First-principles data

InGaP2(100) [zincblende (110)] on AgCoO2(10-10) by r2SCAN+rVV10 -> W_sep 1.10 J/m^2, minimum distance across the interface d_min 1.93 Å, interface dipole potential 0.0601 eV
CdCN2(11-20)/Ag3PS4(100) heterojunction by r2SCAN+rVV10 with HSE06 band edges -> valence band offset ΔEv (positive if lower in the substrate) 0.421 eV, conduction band offset ΔEc (positive if lower in the substrate) 1.72 eV
InGaAs2(110)/TaSi2 interface by r2SCAN with HSE06 band edges (remark: this method failed a lab check: a barrier's change between two contacts on one III–V crystal; this method failed a lab check: a barrier's change between two nitrides or other such compounds on Si or Ge) -> n-SBH -0.139 eV, p-SBH 0.658 eV
cubic GaN(111)A/hexagonal MoS2(0001) heterojunction by r2SCAN+rVV10 with HSE06 band edges -> valence band offset ΔEv (positive if lower in the substrate) -1.91 eV, conduction band offset ΔEc (positive if lower in the substrate) -0.353 eV
Al(111)/MgO(001) by r2SCAN+rVV10 -> interfacial separation 2.61 Å
TiN(100) on Zn3P2(001) by r2SCAN+rVV10 -> minimum distance across the interface d_min 2.00 Å, interface dipole potential -0.209 eV
GaP(111)B/PbI2(0001) [4H polytype] heterojunction by r2SCAN+rVV10 with HSE06 band edges -> valence band offset ΔEv (positive if lower in the substrate) 1.97 eV, conduction band offset ΔEc (positive if lower in the substrate) 1.99 eV
film of CoSi(100) on SnO2(100) by r2SCAN+rVV10 with HSE06 band edges (remark: this method failed a lab check: a barrier's change between two metals on one substrate) -> n-SBH -0.210 eV, p-SBH 3.06 eV
Ga2AsSb(110)/PtSi interface by r2SCAN with HSE06 band edges (remark: this method failed a lab check: a barrier's change between two contacts on one III–V crystal; this method failed a lab check: a barrier's change between two nitrides or other such compounds on Si or Ge) -> n-SBH 0.267 eV, p-SBH 0.144 eV
SnSe on GaSe by r2SCAN+rVV10 -> binding energy between the layers 16.7 meV Å⁻², interlayer spacing 3.42 Å, interface dipole energy 0.0623 eV
V3Ge(111) on Bi2O2Te(112) by r2SCAN+rVV10 -> minimum distance across the interface d_min 1.77 Å, interface dipole potential 0.0651 eV
GaP(110) on BaZrO3(100) by r2SCAN+rVV10 -> W_sep 0.669 J/m^2, minimum distance across the interface d_min 1.90 Å, interface dipole potential 1.37 eV